First-principles data

Calculations on a free-standing 2D crystal of SnSSe (+2.25% uniaxial strain in its plane, at right angles to a shortest lattice vector) with PBE yield a CBM depth below vacuum of 5.4 eV.
With PBE, we obtain for a free-standing 2D crystal of Sn2SSe (on the lattice of Pb2SSe) (remark: doubtful: the k-points may have missed a band edge, or a crossing of bands) a theoretical lowest direct band-gap energy E_dir of 1.151 eV.